Within r2SCAN meta-GGA, triclinic GaIn3S2Te4 (P1) is found to have an E_f of -0.53 eV/atom.
cubic PtSn8Zn3 (Pm-3m) was studied in MACE-MPA-0 (machine-learned potential), where its E_f equals -0.06 eV/atom.